Simulation summary

* bare (110) face of RuAl, C atom (bonded to 3 H and C; one of 3 alike) of intact adsorbed AlEt3, θ = 1.00 nm⁻²: RPBE ΔSCF on r2SCAN+rVV10 geometries (remark: its lab check passed, but had no case like this) C 1s binding energy (referenced to the Fermi level, calibrated to one measured line) 284.13 eV
* bare (10-10) face of AlN, C atom (bonded to 3 H and O) of intact adsorbed MeOH, θ = 1.08 nm⁻²: r2SCAN ΔSCF on r2SCAN+rVV10 geometries (remark: not checked against measurements; at best metastable, as a reacted form is lower) binding-energy shift of the C 1s XPS peak relative to C attached to 3 H and one O in gaseous methyl alcohol -0.22 eV, initial-state part of the C 1s shift (relative to C bonded to 3 H and O in gaseous MeOH) 1.46 eV, final-state (screening) part of the C 1s shift (relative to C bonded to 3 H and O in gaseous MeOH) -1.68 eV
* α-quartz SiO2 (P3221), Os on Si's site, charge +1, spin 1/2, about C2 symmetry, nucleus: Si with 4 O at 1.59 to 1.67 Å, 3.15 Å from the atom with the most spin, mean of 2 alike: DFT-HSE06 spin-up minus spin-down electron count in the atom's Voronoi cell 0.005 electrons, integrated s spin density inside the atomic PAW sphere 0.001 electrons, l = 1 component of the spin population in the atom's PAW sphere 0.003 electrons, atomic d spin population ρ$_d$ (PAW sphere) 0.002 electrons
* BuOH adsorbed on bare TiN(100), associative (non-dissociative) adsorption at 0.86 nm⁻²: r2SCAN+rVV10 net charge of the adsorbed species by Bader partitioning -0.05 e, work function change upon adsorption -0.52 eV